Computed values

Formula & Symmetry & System & Theory & Result \\
\hline
Ti4C3N & Pm-3m & +3% uniaxial strain along [001], other dimensions held & PBE+D2 & density of states N(E) averaged over approximately E$_F$ ± 0.2 eV 0.231 states/eV per atom; strain energy 13.27 meV per atom; longitudinal stress in uniaxial tension (+) or compression (−) 13.78 GPa \\
Li6O2ClBr & P4/mmm & +3.6% uniaxial strain along [001] & r2SCAN+D4 & calculated electronic band gap 5.0 eV \\
ZrPtGe$_2$Si$_2$ & C2 & - & PBEsol & mass density 8.359 g/cc; mean nearest-neighbour distance 2.626 angstrom; a-axis length 5.147 angstrom; unit cell dimension b 8.129 angstrom; length of lattice vector c 5.266 angstrom; angle β between the conventional lattice vectors a and c 118.4 degrees \\
Nb2VN3 & Immm & - & WC & magnetization M 0.1 Bohr magnetons per atom \\
Ba$_2$LaCo$_3$O$_7$ & Pmmm & - & PBEsol & formation energy from the elements -2.0 eV per atom \\
W$_4$GeSi$_7$ & Pm & +1.6% (001) biaxial strain & PBEsol & density of states N(E) averaged over approximately E$_F$ ± 0.4 eV 0.163 states/eV per atom \\
CaBa$_3$O$_8$ & R$\bar{3}$ & - & LDA & calculated electronic band gap 2.6 eV \\
K$_2$CoI$_4$ & P2$_1$/m & - & optB88-vdW & magnetization M 0.4 Bohr magnetons per atom \\